Simulation summary

formula, symmetry, case, theory, remark, result
Y4ScS4, I4/m, -, PBEsol, -, average DOS within approximately ±0.2 eV of the Fermi level 0.597 states/eV per atom; isotropic shear modulus μ (Hill approximation) 45.86 GPa; VRH Young's modulus 117.5 GPa; elastic tensor component C11 168.3 GPa; elastic tensor component C12 61.10 GPa; elastic tensor component C13 31.07 GPa
Ni8PtV2, "C2/m, no. 12", "(001) surface plane, 10.8 Å thick", WC, -, average DOS within approximately ±0.2 eV of the Fermi level 1.158 states/eV per atom
PtVB, "Cmcm, no. 63", "(001) surface plane, 4.4 Å thick", r²SCAN+SOC, -, average DOS within approximately ±0.2 eV of the Fermi level 0.812 states/eV per atom
CoWP2, P63/mmc, "(11-20) surface, 6.5 Å film", r2SCAN, doubtful, average DOS within approximately ±0.2 eV of the Fermi level 0.674 states/eV per atom
TiHfGe, "I4/mmm, no. 139", "(001) surface plane, 22.1 Å thick", r²SCAN+SOC, -, average DOS within approximately ±0.2 eV of the Fermi level 0.870 states/eV per atom
Co4WTa, "P-3m1, no. 164", "(10-10) surface plane, 4.0 Å thick", EV93, -, average DOS within approximately ±0.2 eV of the Fermi level 1.240 states/eV per atom; degree of spin polarisation around EF -16.66 %; maximum local spin moment 1.128 μB
Ru4Ni3, C2/m, -, LDA, -, average DOS within approximately ±0.2 eV of the Fermi level 1.117 states/eV per atom
Bi3Te4, "R-3m, no. 166", "two-dimensional (2D) nanosheet, thickness 1 layer", HSE06+D3(BJ), -, average DOS within approximately ±0.2 eV of the Fermi level 0.439 states/eV per atom
BaSrRu2O6, I-42m, -, HSE06, -, average DOS within approximately ±0.2 eV of the Fermi level 0.179 states/eV per atom; degree of spin polarisation around EF -98.95 %; maximum local spin moment 1.253 μB
Y2Ge3, Immm, "(001) surface, 8.3 Å film", BEEF-vdW, -, average DOS within approximately ±0.2 eV of the Fermi level 0.666 states/eV per atom
D019 InTi3, "P63/mmc, no. 194", "(10-10) surface plane, 5.1 Å thick", r2SCAN, -, average DOS within approximately ±0.2 eV of the Fermi level 1.067 states/eV per atom
Ni3Si, I4/mmm, -, LDA, -, average DOS within approximately ±0.2 eV of the Fermi level 0.980 states/eV per atom
AgNi2Si, "P4/mmm, no. 123", "(110) surface plane, 5.8 Å thick", PBEsol, -, average DOS within approximately ±0.2 eV of the Fermi level 0.536 states/eV per atom
Sr2PdGe2, C2/m, "(010) surface, 8.8 Å film", vdW-DF3-opt2, -, average DOS within approximately ±0.2 eV of the Fermi level 0.488 states/eV per atom
alpha-WB, -, "(100) surface plane, 7.8 Å thick", SG4, -, average DOS within approximately ±0.2 eV of the Fermi level 0.594 states/eV per atom
Pd4Au3, Immm, -, BEEF-vdW, -, average DOS within approximately ±0.2 eV of the Fermi level 1.097 states/eV per atom